ReSi (P4/nmm)
functional: DFT-r2SCAN
formation energy per atom: -0.29 eV per atom
measured: ReSi (P213): formation enthalpy = -52.718 kJ/mol

monoclinic Cu2MgIn2S5 (Cm)
functional: r²SCAN+rVV10
formation energy per atom: -0.82 eV per atom